First-principles data

Formula, Symmetry, Case, Method, Result, experimental value
hexagonal Ca5Ni9P7, "P-6, No. 174", -, r2SCAN+rVV10, volume 15.2 Å³ per atom, -
D03 Fe3Si, -, -, OFR2, density 7.64 g/cm³; states at Fermi level 0.67 per eV per atom, density = 7.181 g/cm³ (X-ray)
Ti3V2Ge3, P63/mcm, (10-10) surface, DFT (r2SCAN), work function 4.88 eV, -
cubic Ti6PtSb, "Pm-3, No. 200", -, DFT-PBEsol, bulk modulus 148 GPa, -
orthorhombic SrAu3Zn2, "Cmcm, No. 63", -, DFT (r2SCAN), energy of formation -0.55 eV per atom, -
monoclinic LiGeF5, "C2/c, No. 15", -, hybrid DFT (HSE06), calculated least direct gap 8.02 eV, -
ScInS3, C2/m, neutral S vacancy, r2SCAN+rVV10, change of the net moment by a vacancy 0.00 μB, -
orthorhombic HfZrIr, "Pnma, No. 62", -, DFT (r2SCAN), density 12.66 g/cm³; energy above competing phases -15 meV/atom; cohesive energy 7.20 eV/atom; states at Fermi level 0.72 per eV per atom, -
tetragonal V3Mn2Ru, "P4/mmm, No. 123", (102) facet, DFT (r2SCAN), surface energy 2.49 J/m², -
cubic Eu3CdO, "Pm-3m, No. 221", -, DFT (r2SCAN), energy of formation -1.38 eV per atom, -
trigonal TiTeS, "P-3m1, No. 164", -, r2SCAN+rVV10, energy of formation -1.18 eV per atom, -
orthorhombic Li2In, "Cmcm, No. 63", -, DFT (r2SCAN), volume 18.6 Å³ per atom, -